Q: What does rev-vdW-DF2 give for the band of the O-H stretch of OH bonded to Si (2 modes per cell) at the reacting site after the step O-H* + O-MoOCl3* → (O)2MoOCl2* + HCl (earlier: MoOCl4 binds at O-H and loses Cl as HCl) on amorphous SiO$_2$ surface with 4.1 OH groups per nm² (1.5 nm² per periodic cell) (remark: such values missed their lab check in r2SCAN+rVV10; one small patch, and a learned potential made the glass; the product may have lower forms)?
A: The intensity-weighted mean harmonic frequency is 3715 cm⁻¹.